{"compound": "Sc6PdSi2", "space_group": "P-62m", "method": "r²SCAN", "cell length a [angstrom]": 7.342, "c-axis lattice parameter [angstrom]": 3.950, "volumetric mass density [g/cm^3]": 3.893, "average nearest-neighbor distance [angstrom]": 2.824, "minimum interatomic distance [angstrom]": 2.750}
{"compound": "Mn3Ge2", "space_group": "R-3m, rhombohedral", "method": "PET-OMat-S (machine-learned potential)", "GH [GPa]": 71.89, "Young's modulus (Voigt–Reuss–Hill average) [GPa]": 174.5, "C11 [GPa]": 243.4, "C12 [GPa]": 89.33, "C13 [GPa]": 16.28, "C33 [GPa]": 202.3}
{"compound": "Sn3Ag8", "space_group": "C2/m, monoclinic", "method": "r²SCAN", "heat of formation [eV per atom]": 0.1}
{"compound": "BiInRb2Br5Cl", "space_group": "P1, triclinic", "method": "GGA-PBEsol", "electron band mass [m_e]": 0.33}
{"compound": "TeSe(0 1 0)", "space_group": "P212121, orthorhombic", "system": "13.1 Å film", "method": "r²SCAN", "remark": "doubtful", "electronic density of states near the Fermi level (within about 0.2 eV) [states/eV per atom]": 0.262}
{"compound": "Al4YSr", "space_group": "F-43m, cubic", "system": "neutral strontium vacancy (V_Sr), 24-atom cell, from the pure elements", "method": "PET-OMAD-S (machine-learned potential)", "E_form [eV]": 1.8}
{"compound": "NiCaF6", "space_group": "R-3, rhombohedral", "system": "oxygen atom occupying a fluorine lattice site (O_F), 1 in 24", "method": "WC", "cell spin magnetic moment [μ_B]": 1, "largest local magnetic moment (spin contribution) [μ_B]": 0.938}
{"compound": "Mg6CdZnO8", "space_group": "C2/m", "system": "N substituting for O (site 3 of 4), 12.5% N", "method": "GGA-PBEsol", "remark": "doubtful: the moment doesn't fit the electron count, so bands are partly filled on this k-mesh", "cell spin magnetic moment [μ_B]": 0.750, "largest local magnetic moment (spin contribution) [μ_B]": 0.439}
{"compound": "VRh2Ga", "space_group": "I4/mmm", "system": "neutral Ga-on-V antisite, 32-atom cell", "method": "vdW-DF2", "electronic density of states near the Fermi level (within about 0.4 eV) [states/eV per atom]": 0.859, "degree of spin polarisation around EF [%]": 4.62, "cell spin magnetic moment [μ_B]": 0.673, "largest local magnetic moment (spin contribution) [μ_B]": 0.550}
{"compound": "CuNi4La", "space_group": "P-6m2, hexagonal", "system": "neutral lanthanum interstitial (La_i), 36-atom cell", "method": "GGA-PBEsol", "electronic density of states near the Fermi level (within about 0.4 eV) [states/eV per atom]": 0.957, "cell spin magnetic moment [μ_B]": 0.000, "largest local magnetic moment (spin contribution) [μ_B]": 0.000}
{"compound": "MgZn2-type Os2Ce(10-10)", "system": "9.2 Å film", "method": "r²SCAN", "electronic density of states near the Fermi level (within about 0.2 eV) [states/eV per atom]": 1.929}
{"compound": "SrCu3Ge2", "space_group": "C2/m", "system": "(100) surface, 14.2 Å film", "method": "GGA-PBEsol", "E_surf [J m-2]": 1.1}
{"compound": "IrSiTe", "space_group": "P21/c, monoclinic", "method": "HSEsol", "calculated smallest valence-to-conduction band gap at the same k-point [eV]": 1.847}
{"compound": "Co2Sc3Si4(0 1 0)", "space_group": "C2/m, monoclinic", "system": "5.8 Å film", "method": "HSE06", "electronic density of states near the Fermi level (within about 0.2 eV) [states/eV per atom]": 0.447}
{"compound": "Zn2Hg3Te5(0 1 0)", "space_group": "Imm2, orthorhombic", "system": "11.2 Å film", "method": "GGA-PBEsol", "E_vac − E_CBM [eV]": 4.1}
{"compound": "RuCuAl2", "space_group": "Fm-3m", "system": "(110) surface, 6.3 Å film", "method": "vdW-DF-C09", "electronic density of states near the Fermi level (within about 0.2 eV) [states/eV per atom]": 0.442}